Computed values

1. ordered Hf₀.₅Zr₀.₅S₂, ultrathin sheet: DFT (PBEsol) ionization potential 6.33 eV
2. GeSSe, ultrathin sheet: LAK (remark: doubtful) ionization potential 6.14 eV